Simulation summary

formula	case	method	result
GaAs	defect pair of S replacing As and Zn replacing Ga (S_As–Zn_Ga), charge 0, C3v symmetry	RPBE at r²SCAN's lattice	mean distance from S to 3 Ga neighbours (for the defect's S, 64-site cell, one k-point) 2.443 Å
GaN	defect pair of Cd replacing Ga and S replacing N (Cd_Ga–S_N), charge 0, Cs symmetry	HSE06 at r²SCAN's lattice	mean distance from S to 3 Ga neighbours (for the defect's S) 2.223 Å